Compound & Space group & System & Theory & Remark & Result & experimental value \\
\hline
Na2SnGeCl6 & R3 & - & LDA & - & volume 25.0 A^3/atom & - \\
In4HgSeTe2 & P2/m & - & optPBE-vdW & - & theoretical energy gap 0.00 eV & - \\
rhombohedral Li2TiCl6 & R-3, #148 & - & rVV10 & - & volume 21.1 A^3/atom & - \\
trigonal Cd3Zn3S5Se & P3m1, #156 & - & r²SCAN & - & E_f -0.86 eV atom⁻¹ & - \\
tetragonal W2Cu3Zn & P4/mmm, #123 & - & PBEsol & - & theoretical energy gap 0.00 eV & - \\
orthorhombic MgZnTe2 & Pmc21, #26 & biaxial ε∥ = -1.2%, (100) plane & r²SCAN & without LO-TO splitting & highest phonon wavenumber at q = 0 (without LO–TO splitting) 264 cm-1 & - \\
Li2Al2Se3Te & C2 & - & r²SCAN & - & average distance between Li and its 4 nearest neighbours 2.620 Å & - \\
Mo2C & P-31m & - & r²SCAN & - & E_f -0.15 eV atom⁻¹ & Mo2C (phase not stated): formation enthalpy = -11 kcal/mol (298 K, combustion calorimetry) \\
tetragonal InGa3P2Sb2 & P-4m2, #115 & (001) in-plane biaxial strain of -3%, no out-of-plane cell relaxation & PBEsol & - & minimum optical phonon frequency ω_min at the Γ point (imaginary modes negative) 38.91 cm-1 & - \\
orthorhombic HfSe2 & Pbca, #61 & - & r²SCAN & - & volume 22.7 A^3/atom & - \\
trigonal Ti3ZrC2As2 & P3m1, #156 & - & rSCAN & doubtful: it includes the strain energy of another functional's geometry & E_f -1.05 eV atom⁻¹ & - \\
wurtzite InAs & - & - & PBEsol & doubtful: two programs disagree under PBEsol & mean linear thermal expansivity at 300 K 4.808 10⁻⁶/K & InAs (F-43m): linear thermal expansion coefficient = 5.3 10⁻⁶/K (298 K) \\
orthorhombic Ta3Fe3Ni3AlGa2 & Imm2, #44 & - & optB86b-vdW & - & DOS near EF (about ±0.4 eV) 0.731 states/eV per atom; spin polarization P close to the Fermi level 0.10 %; highest spin moment of any atom 1.025 Bohr magnetons & - \\
rhombohedral LiLu2NbO6 & R3, #146 & - & SOGGA & doubtful: it includes the strain energy of another functional's geometry & E_f -3.05 eV atom⁻¹ & - \\
monoclinic CaGa2Se2Te2 & C2, #5 & - & PBEsol & - & calculated density 4.884 g/cm3; nearest-neighbor distance averaged over all atoms 2.539 Å; a-axis lattice constant 9.335 Å; b-axis length 8.784 Å; length of lattice vector c 6.609 Å; β (conventional cell) 132.0 degrees & - \\
Sr2HgO2Cl2 & C2/m & +1% biaxial strain in the (001) plane, other dimensions held & r²SCAN & - & theoretical energy gap 3.89 eV & - \\
BaSrH3I & C2/m & - & optB88-vdW & - & electron effective mass m* 0.72 m_0 & - \\
YZrCu2Sn2 & P-6m2 & - & PBEsol & - & elastic stiffness coefficient c33 110.2 GPa; elastic stiffness coefficient c44 68.50 GPa; Voigt-Reuss-Hill Poisson ratio ν_VRH 0.259; longitudinal wave speed cL in a polycrystal 4.755 km s⁻¹; vt (polycrystal) 2.712 km s⁻¹; Debye characteristic temperature from elastic data 332.3 K & - \\
tetragonal Hf3PbO8 & I-42m, #121 & - & PBEsol & - & mean electronic dielectric constant ε∞ 5.872; long-wavelength index of refraction (isotropic average) 2.423; optical birefringence (extraordinary minus ordinary) -0.151 & - \\
Ir7Al & Fm-3m & - & PET-MAD-S 1.6 (machine-learned potential) & - & longitudinal wave speed cL in a polycrystal 4.842 km s⁻¹; vt (polycrystal) 2.824 km s⁻¹; Debye characteristic temperature from elastic data 386.0 K & - \\
tetragonal In5AsSb4 & I-4, #82 & - & r²SCAN & without LO-TO splitting & highest phonon wavenumber at q = 0 (without LO–TO splitting) 203 cm-1 & - \\
tetragonal Ag2ZnPbSe4 & I-4, #82 & - & PBEsol & without LO-TO splitting & highest phonon wavenumber at q = 0 (without LO–TO splitting) 202 cm-1 & - \\
hexagonal TaNi6In & P-6m2, #187 & - & PET-OMat-S (machine-learned potential) & - & elastic stiffness coefficient c44 58.63 GPa; Voigt-Reuss-Hill Poisson ratio ν_VRH 0.336; longitudinal wave speed cL in a polycrystal 5.115 km s⁻¹; vt (polycrystal) 2.544 km s⁻¹; Debye characteristic temperature from elastic data 365.6 K & - \\
orthorhombic ZrGeO4 & Cmmm, #65 & - & PBEsol & - & vt (polycrystal) 4.353 km s⁻¹; Debye characteristic temperature from elastic data 647.3 K & - \\
Ba2HFI2 & P-4m2 & - & HSE06 & - & theoretical Eg (direct) 4.575 eV & - \\
orthorhombic MgY2O4 & Imma, #74 & - & PBEsol & - & εs 13.5 & - \\
tetragonal Nb7Pt & I4/mmm, #139 & - & HSE06 & - & volume 17.3 A^3/atom & - \\
rhombohedral Lu2Ir3Ga & R-3m, #166 & - & HSE06 & - & theoretical energy gap 0.00 eV & - \\
Zn5S4Te & R3m & - & r2SCAN+D4 & - & theoretical Eg (direct) 0.691 eV & - \\
monoclinic GaAlS3 & Cc, #9 & - & PBEsol & - & vt (polycrystal) 2.823 km s⁻¹; Debye characteristic temperature from elastic data 335.0 K & - \\
tetragonal YMnSi & P4/nmm, #129 & - & r²SCAN & - & E_f -0.62 eV atom⁻¹ & - \\
orthorhombic HgMg3Te4 & Amm2, #38 & ε = +2% along [001], all other strain components zero & r²SCAN & doubtful & mean electronic dielectric constant ε∞ 6.392; long-wavelength index of refraction (isotropic average) 2.528 & - \\